Calculated properties

Q: What does r²SCAN+rVV10 give for orthorhombic NbNiTe₅ (space group Cmcm)?
A: The ε″ (interband, 0.5 eV) is 40, the ε″ (interband, 0.75 eV) is 33, the ε″ (interband, 1 eV) is 28, the ε″ (interband, 1.25 eV) is 20, the ε″ (interband, 1.5 eV) is 16 and the ε″ (interband, 2 eV) is 14.

Task: estimate the r²SCAN result for monoclinic CuAu₄ (space group C2/m).
Answer: ε″ (interband, 3 eV) 7.1 and ε″ (interband, 5 eV) 4.9

Q: What does r²SCAN give for tetragonal NbRhIrZn (space group I4̄m2)?
A: The ε″ (interband, 3 eV) is 32 and the ε″ (interband, 5 eV) is 11.

Q: What does r²SCAN give for tetragonal La₂Pd₃AgSi₄ (space group P4̄m2)?
A: The ε″ (interband, 3 eV) is 8.7 and the ε″ (interband, 5 eV) is 7.1.

Q: What does r²SCAN give for ScAuIn (space group P63/mmc)?
A: The ε″ (interband, 3 eV) is 12 and the ε″ (interband, 5 eV) is 7.4.

Q: What does r²SCAN give for tetragonal Sr₂Au₄Ga₃Ge (space group P4̄m2)?
A: The ε″ (interband, 3 eV) is 5.8 and the ε″ (interband, 5 eV) is 6.5.

Task: estimate the r²SCAN result for Lu2Au2In (space group P4/mbm).
Answer: ε″ (interband, 3 eV) 13 and ε″ (interband, 5 eV) 5.1

Q: What does r²SCAN give for ZrIrGa4 (space group Cmcm)?
A: The ε″ (interband, 3 eV) is 21 and the ε″ (interband, 5 eV) is 11.

Q: What does r²SCAN give for Sc6P2Se3S (space group C2/m)?
A: The ε″ (interband, 3 eV) is 5.7 and the ε″ (interband, 5 eV) is 9.0.

Q: What does r²SCAN give for Mg3Pd3Zn2 (space group Immm)?
A: The ε″ (interband, 0.5 eV) is 72, the ε″ (interband, 0.75 eV) is 65, the ε″ (interband, 1 eV) is 42, the ε″ (interband, 1.25 eV) is 29, the ε″ (interband, 1.5 eV) is 19 and the ε″ (interband, 2 eV) is 9.8.

Task: estimate the r²SCAN result for TaNb4Mo5 (space group P4/mmm).
Answer: ε″ (interband, 3 eV) 21 and ε″ (interband, 5 eV) 20

Q: What does r²SCAN give for monoclinic La₂RhSn₃ (space group Cm)?
A: The ε″ (interband, 0.5 eV) is 60, the ε″ (interband, 0.75 eV) is 44, the ε″ (interband, 1 eV) is 36, the ε″ (interband, 1.25 eV) is 28, the ε″ (interband, 1.5 eV) is 26 and the ε″ (interband, 2 eV) is 20.

Task: estimate the r²SCAN result for monoclinic K₃Tl₂O₄ (space group C2/c).
Answer: ε″ (interband, 0.5 eV) 0.28, ε″ (interband, 0.75 eV) 0.24, ε″ (interband, 1 eV) 0.48, ε″ (interband, 1.25 eV) 0.47, ε″ (interband, 1.5 eV) 0.30 and ε″ (interband, 2 eV) 1.2

Task: estimate the r²SCAN+U result for cubic CaEuFeNbO₆ (space group F4̄3m).
Answer: ε″ (interband, 0.5 eV) 11, ε″ (interband, 0.75 eV) 6.0, ε″ (interband, 1 eV) 2.6, ε″ (interband, 1.25 eV) 0.90, ε″ (interband, 1.5 eV) 0.09 and ε″ (interband, 2 eV) 0.95

Q: What does r²SCAN give for monoclinic Sc₆SbAs₂Se₃ (space group C2/m)?
A: The ε″ (interband, 3 eV) is 9.0 and the ε″ (interband, 5 eV) is 9.0.

Task: estimate the r²SCAN result for HoPdIn (space group P-62m).
Answer: ε″ (interband, 0.5 eV) 32, ε″ (interband, 0.75 eV) 27, ε″ (interband, 1 eV) 28, ε″ (interband, 1.25 eV) 31, ε″ (interband, 1.5 eV) 18 and ε″ (interband, 2 eV) 14

Task: estimate the r²SCAN result for Sr2PtAuP2 (space group P-6m2).
Answer: ε″ (interband, 3 eV) 6.0 and ε″ (interband, 5 eV) 6.9

Task: estimate the r²SCAN result for ScZn2Al (space group P4/mmm).
Answer: ε″ (interband, 0.5 eV) 30, ε″ (interband, 0.75 eV) 25, ε″ (interband, 1 eV) 25, ε″ (interband, 1.25 eV) 24, ε″ (interband, 1.5 eV) 17 and ε″ (interband, 2 eV) 15

Q: What does r²SCAN give for hexagonal LaIr₃Al₂ (space group P6/mmm)?
A: The ε″ (interband, 0.5 eV) is 43, the ε″ (interband, 0.75 eV) is 45, the ε″ (interband, 1 eV) is 37, the ε″ (interband, 1.25 eV) is 33, the ε″ (interband, 1.5 eV) is 21 and the ε″ (interband, 2 eV) is 13.

Q: What does r²SCAN give for rhombohedral AuSn₂ (space group R3̄m)?
A: The ε″ (interband, 0.5 eV) is 76, the ε″ (interband, 0.75 eV) is 36, the ε″ (interband, 1 eV) is 32, the ε″ (interband, 1.25 eV) is 39, the ε″ (interband, 1.5 eV) is 41 and the ε″ (interband, 2 eV) is 19.

Q: What does r²SCAN give for monoclinic Au₆Zn₅Al (space group C2/m)?
A: The ε″ (interband, 0.5 eV) is 52, the ε″ (interband, 0.75 eV) is 25, the ε″ (interband, 1 eV) is 17, the ε″ (interband, 1.25 eV) is 11, the ε″ (interband, 1.5 eV) is 11 and the ε″ (interband, 2 eV) is 19.

Q: What does r²SCAN+rVV10 give for orthorhombic BaPtBiAs (space group Cmcm)?
A: The ε″ (interband, 0.5 eV) is 34, the ε″ (interband, 0.75 eV) is 26, the ε″ (interband, 1 eV) is 26, the ε″ (interband, 1.25 eV) is 20, the ε″ (interband, 1.5 eV) is 19 and the ε″ (interband, 2 eV) is 16.

Task: estimate the r²SCAN+rVV10 result for Ba2CuAuP2 (space group P-6m2).
Answer: ε″ (interband, 0.5 eV) 9.9, ε″ (interband, 0.75 eV) 5.7, ε″ (interband, 1 eV) 1.6, ε″ (interband, 1.25 eV) 2.6, ε″ (interband, 1.5 eV) 4.8 and ε″ (interband, 2 eV) 13

Task: estimate the r²SCAN result for monoclinic Ca₃Ga₂Al₄ (space group C2/m).
Answer: ε″ (interband, 0.5 eV) 58, ε″ (interband, 0.75 eV) 36, ε″ (interband, 1 eV) 20, ε″ (interband, 1.25 eV) 22, ε″ (interband, 1.5 eV) 29 and ε″ (interband, 2 eV) 25

Task: estimate the r²SCAN result for VAgAl (space group P4/nmm).
Answer: ε″ (interband, 0.5 eV) 19, ε″ (interband, 0.75 eV) 17, ε″ (interband, 1 eV) 26, ε″ (interband, 1.25 eV) 31, ε″ (interband, 1.5 eV) 23 and ε″ (interband, 2 eV) 23

Task: estimate the r²SCAN result for tetragonal Sr₄Ta₃O₁₀ (space group I4/mmm).
Answer: ε″ (interband, 3 eV) 0.36 and ε″ (interband, 5 eV) 0.46

Q: What does r²SCAN give for Zn8In (space group I4/mmm)?
A: The ε″ (interband, 0.5 eV) is 76, the ε″ (interband, 0.75 eV) is 19, the ε″ (interband, 1 eV) is 7.9, the ε″ (interband, 1.25 eV) is 4.3, the ε″ (interband, 1.5 eV) is 2.7 and the ε″ (interband, 2 eV) is 1.7.

Task: estimate the r²SCAN result for orthorhombic Zr₂RhIr (space group Cmcm).
Answer: ε″ (interband, 3 eV) 15 and ε″ (interband, 5 eV) 13

Task: estimate the r²SCAN result for monoclinic Mg₆Pt₅Cu (space group P2/m).
Answer: ε″ (interband, 0.5 eV) 91, ε″ (interband, 0.75 eV) 39, ε″ (interband, 1 eV) 26, ε″ (interband, 1.25 eV) 22, ε″ (interband, 1.5 eV) 21 and ε″ (interband, 2 eV) 15

Task: estimate the r²SCAN result for Mg4Pd2Zn (space group P4/mmm).
Answer: ε″ (interband, 3 eV) 4.6 and ε″ (interband, 5 eV) 3.0

Q: What does r²SCAN give for Ba2RuNbO6 (space group Fm-3m)?
A: The ε″ (interband, 3 eV) is 10 and the ε″ (interband, 5 eV) is 5.5.

Task: estimate the r²SCAN result for ZrZn2 (space group P63/mmc).
Answer: ε″ (interband, 3 eV) 10 and ε″ (interband, 5 eV) 13